DFT (PBEsol) run on B2GaLuO6 [R-3, No. 148], +3% biaxial strain in the (0001) plane, other dimensions held finished: calculated min. direct gap = 4.395 eV